First-principles data

| Formula | Space group | System | Method | Remark | ²⁹Si isotropic hf coupling (A_xx + A_yy + A_zz)/3 [MHz] | ²⁹Si anisotropic HFCC A_aniso (A∥ = A_iso + 2A_aniso) [MHz] |
|---|---|---|---|---|---|---|
| β-Si3N4 | P63/m | vacancy of Si, charge -3, spin 1/2, about Cs symmetry, nucleus: Si with 4 N at 1.66 to 1.74 Å, 1.66 Å from the atom with the most spin | r2SCAN on HSE06 geometries | the isotropic part lacks core polarization | 29.1 | -1.79 |
| diamond cubic elemental silicon | Fd-3m, #227 | (Cr_i + C_Si) complex, charge 0, spin 2, about Cs symmetry, nucleus: Si with 1 C at 1.91 Å and 3 Si at 2.37 to 2.42 Å, 3.8 Å from the atom with the most spin | HSE06 hybrid DFT | the isotropic part lacks core polarization | -7.67 | -0.70 |
| 4H-carborundum | P6_3mc, #186 | (V_C + Cl_C) complex, 4H polytype, charge +2, spin 1/2, on the quasi-cubic site of C and the quasi-cubic site of C, about C1 symmetry, nucleus: Si with 3 C at 1.87 to 1.90 Å and 1 Si at 2.65 Å, with the most spin | DD-PBE0 on HSE06 geometries | the isotropic part lacks core polarization | -235 | -31.3 |
| alpha-quartz silicon dioxide | P3_221, #154 | F_i defect, charge 0, spin 1/2, about C1 symmetry, nucleus: Si with 4 O at 1.59 to 1.62 Å, 3.63 Å from the atom with the most spin | DD-PBE0 on HSE06 geometries | the isotropic part lacks core polarization | -6.38 | -1.26 |